First-principles data

r2SCAN+rVV10 predicts that antipolar orthorhombic (Pbca) Hf0.5Zr0.5O2 with Al on 6.25% of the cation sites and W on 3.12% of the cation sites (stress-free, one quasi-random Zr15Hf14Al2WO64 cell) (remark: not checked against measurements) has an energy above the polar orthorhombic phase (Pca2_1) of 1.0 meV per formula unit.
rev-vdW-DF2 predicts that the band of the Ga-O stretch of OH bonded to Ga (mixed with the bend of OH bonded to two Zn; the lower in wavenumber of 2 such; 2 modes per cell) at the reacting site before the step O-H* + MoO2Cl2 → O-MoO2Cl* + HCl on OH-terminated amorphous InGaZnO4 (6.9 OH nm⁻²) (cell area 1.2 nm²) (remark: one small patch, and a learned potential made the glass) has a mean bond distance of the stretching bonds of 1.840 angstrom.
HSE06 on r2SCAN geometries gives a Ga atom (bonded to 4 O; 3.99 Å from the defect) at an O vacancy holding two H (charge 0; as two H on metals; the missing O was bonded to 2 Ga and 1 Zn; nearest metals Ga at 1.8 Å, Ga at 2.1 Å, Zn at 2.1 Å, Ga at 3.5 Å and Zn at 3.7 Å) in amorphous Ga-Zn-O with Ga:Zn = 1:1 (remark: such values missed their lab check; a learned potential made the glass) a C_Q(⁷¹Ga) of 13.8 MHz.
r2SCAN+rVV10 predicts that Ru_3 adsorbed on TMS-functionalized α-cristobalite SiO2(101) (2.4 O-TMS and 2.4 OH groups per nm²) (lowest-energy isomer identified, without surface reaction) (remark: this method missed its lab check; may include a change of the surface itself; an atom lies within the surface; rests on an intact structure that is metastable against reacting with the surface) has an energy per atom to break the cluster up completely into isolated adatoms on the surface of 1.89 eV, an adatom detachment energy (one atom, final state an isolated adatom) of 3.42 eV, an E_f/atom, referenced to the bulk metal of 3.87 eV and a cohesive energy per atom of the adsorbed cluster, including its bonding to the surface, vs. free atoms (positive = bound) of 2.80 eV.
rev-vdW-DF2 gives atomic S on the stepped Ru(10-15) surface (1.0 S atoms/nm², most stable site) a maximum host-atom displacement of 0.04 angstrom and an energy cost of distorting the host lattice of 0.07 eV.
RPBE//rev-vdW-DF2 predicts that SiF3CH3 adsorbed on Si/Ti-terminated C54-TiSi2(131) (axes a < b < c) (remark: the same calculation in rev-vdW-DF2 missed its lab check) has an adsorption energy, with more negative values meaning stronger binding of -0.19 eV and a formation energy (gas-phase reference states: CH4, SiH4, HF, H2) of -3.56 eV.
LDA on r2SCAN+rVV10 geometries predicts that an isolated AlN(0001) slab of 7 cation planes built from the P6_3mc wurtzite phase (2×2 lateral cell, 3 adsorbed OH⁻ on the positive polar face and 3 H⁺ on the negative one, 1 Y on Al sites per 33 Å² in the first cation layer of the negative face) (remark: not checked against measurements; includes a lasting rearrangement of the host; sensitive to the arrangement of H) has a ΔE_vac(doped) − ΔE_vac(undoped) with ΔE_vac taken as positive minus negative polar face of 1.73 eV.
RPBE on r2SCAN geometries gives a recoiling C atom in SiC (P63mc) (4H polytype, on one of the polytype's inequivalent sites, bonded to 4 Si, 192-atom cell at 0 K, kicked about 3° off [0001], 68° from pointing at a bonded neighbour, on a line that passes 0.2 Å from the Si atom 3.1 Å ahead, one trajectory after a recoil of 97.2 eV) (remark: not checked against measurements) an excess potential energy ΔE_pot over the pristine lattice at the trajectory's highest-energy snapshot of 70.93 eV.
LAK on r2SCAN+rVV10 geometries gives 2H-MoS2 (space group P63/mmc) with N replacing 2.08% of the S atoms (7.7×10²⁰ cm⁻³) (bulk layered host at its undoped r2SCAN+rVV10 lattice constants, regularly spaced neutral dopants, without spin-orbit effects) (remark: not checked against measurements) a doping-induced energy shift of the bottom level of the split CB edge manifold of 0.042 eV, a spectral weight of the lowest CBM-derived level of 84 %, a shift of the second-lowest split CBM level upon doping of 0.192 eV and a spectral weight carried by the second-lowest level arising from the conduction-band-edge splitting of 10 %.
r2SCAN+rVV10 predicts that a single Bi adatom on Au(100) (remark: this method missed its lab check on barriers) has a lowest hopping diffusion barrier of 0.839 eV.
rev-vdW-DF2 gives HCHO* → HCO* + H* on the Al-terminated Ni2Al3(10-11) surface (remark: not checked against measurements) an energy of reaction with all species adsorbed separately of -0.25 eV.
HISS predicts that an O vacancy with 2 N in place of 2 O beside it near the interface of Al2O3 on GaN(0001) (a-Al2O3/GaN(0001) Ga-face, interface 1, 0.8 Å into the a-Al2O3) (remark: one site in one model; involves a charge at which two N have bonded as N2 or its anion; the defect moves or rebonds away from this site; includes a wider rearrangement of the stack; the same calculation in HSE06 missed its lab check) has a trap energy ET − EV for the +4/+3 transition, with respect to the GaN valence band of 1.42 eV and a trap energy ET − EV for the +3/0 transition, with respect to the GaN valence band of 1.73 eV.
r2SCAN molecular dynamics gives the recoil ejection of F from the surface of tungsten (110) (clean starting surface, added fluorine coverage 4.7 nm⁻²) (F atom 0.12 Å below the topmost atom, with 3 F-W bonds to the surface, recoil along the outward surface normal, 0.85 nm² cell, 0 K) (remark: this method missed its lab check on differences between elements' cohesive energies; from the kinematics of one elastic head-on hit from behind, so not a sputtering threshold) a minimum incident He ion energy to reach the recoil threshold of 9.18 eV, a minimum incident Ne ion energy to reach the recoil threshold of 5.28 eV, a minimum incident Ar ion energy to reach the recoil threshold of 6.04 eV, a minimum incident Kr ion energy to reach the recoil threshold of 8.76 eV, a minimum incident Xe ion energy to reach the recoil threshold of 12.0 eV and a minimum incident electron energy to transfer the threshold recoil energy of 43.8 keV.
r2SCAN on HSE06 geometries gives Hg_Hf in monoclinic hafnium oxide (P21/c) (charge -1, spin 1/2, about C1 symmetry, nucleus: Hg with 6 O at 2.12 to 2.40 Å, part of the defect, 2.21 Å from the atom with the most spin) (remark: the isotropic part lacks core polarization) an isotropic hyperfine constant a_iso of mercury-199 of -1304 MHz and an anisotropic ¹⁹⁹Hg hyperfine constant b (A∥ = a + 2b) of -117 MHz.
HISS predicts that an N dangling bond (backed by two Al and one Ga) with added F near the interface of Si3N4 on the polar faces of Al0.25Ga0.75N (1.0 Å into the Al0.25Ga0.75N from interface 2, the N face, (000-1), of Al0.25Ga0.75N against Si3N4) (remark: one site in one model; a lower structure may be missing; the passivant doesn't stay bonded at the defect; the defect moves or rebonds away from this site; a nearby site is lower; a lower state of another sort isn't counted; its depth differs with its charge; the same calculation in HSE06 missed its lab check) has a trap energy ET − EV for the 0/-1 transition, with respect to the Al0.25Ga0.75N valence band of 1.65 eV.
transition-state theory with Eckart tunneling on PBE0-D3(BJ)//ωB97X-D3(BJ) gives the gas-phase protolysis Ni(CH2CHCH2)Cp + PH3 → Ni(CH2CHCH2)(PH2) + CpH (remark: the same calculation in ωB97M-V missed its lab check on rates) a base-10 logarithm of the limiting high-pressure rate constant k∞ in cm³ molecule⁻¹ s⁻¹ at 100 °C of -24.9, a base-10 logarithm of the limiting high-pressure rate constant k∞ in cm³ molecule⁻¹ s⁻¹ at 200 °C of -21.8, a base-10 logarithm of the limiting high-pressure rate constant k∞ in cm³ molecule⁻¹ s⁻¹ at 300 °C of -20.3 and a base-10 logarithm of the limiting high-pressure rate constant k∞ in cm³ molecule⁻¹ s⁻¹ at 400 °C of -19.2.